hexagonal La$_{2}$O$_{3}$, Ni-on-La substitution, M$_{tot}$ = 2 μ_B at q = -1, M$_{tot}$ = 1 μ_B at q = -2, metastable state at q = -1 by HSE06 + one-dimensional multiphonon theory (remark: it has rearranged away from the named sites; such values missed their lab check badly, and real capture can be far faster) → electron capture cross-section σ$_{n}$ at 300 K via direct multiphonon emission, defect charge q = -1 before capture 1.9e-18 cm², electron capture cross-section σ$_{n}$ at 150 K via direct multiphonon emission, defect charge q = -1 before capture 2.2e-19 cm², electron capture cross-section σ$_{n}$ at 450 K via direct multiphonon emission, defect charge q = -1 before capture 6.5e-18 cm², nonradiative electron capture coefficient at 300 K, direct multiphonon emission, for a center initially in charge state -1 2.2e-11 cm³/s, local Arrhenius activation energy of the electron-capture cross-section σ$_{n}$ at about 300 K, trap charge -1 before capture 0.08 eV
InGaZnO4 [P2/m], Al on Ga's site next to interstitial F, with its cations ordered, net spin 1 μB at charge 0 and 0 μB at charge -1 by DD-r2SCAN + one-dimensional multiphonon theory with HSE06 coupling (remark: the carrier changes its orbital on the way; depends on where the coupling is taken; such values missed their lab check badly, and real capture can be far faster) → electron capture cross-section σ$_{n}$ at 300 K via direct multiphonon emission, defect charge q = 0 before capture 1.9e-18 cm²
AlN, vanadium-on-Al substitution, M$_{tot}$ = 2 μ_B at q = 0, M$_{tot}$ = 3 μ_B at q = -1 by r2SCAN + one-dimensional multiphonon theory with HSE06 coupling (remark: other routes probably dominate; such values missed their lab check badly, and real capture can be far faster) → electron capture cross-section σ$_{n}$ at 300 K via direct multiphonon emission, defect charge q = 0 before capture 3.4e-18 cm²
cubic diamond (C), Sn substitutional paired with H in an interstitial position, M$_{tot}$ = 1 μ_B at q = 0, M$_{tot}$ = 0 μ_B at q = -1 by HSE06 + one-dimensional multiphonon theory (remark: the pair isn't bound at some charges; from an extrapolated curve; other routes probably dominate; such values missed their lab check badly, and real capture can be far faster) → electron capture cross-section σ$_{n}$ at 300 K via direct multiphonon emission, defect charge q = 0 before capture 1.6e-23 cm², electron capture cross-section σ$_{n}$ at 150 K via direct multiphonon emission, defect charge q = 0 before capture 5.2e-24 cm², electron capture cross-section σ$_{n}$ at 450 K via direct multiphonon emission, defect charge q = 0 before capture 8.9e-23 cm², nonradiative electron capture coefficient at 300 K, direct multiphonon emission, for a center initially in charge state 0 2.8e-16 cm³/s, local Arrhenius activation energy of the electron-capture cross-section σ$_{n}$ at about 300 K, trap charge 0 before capture 0.08 eV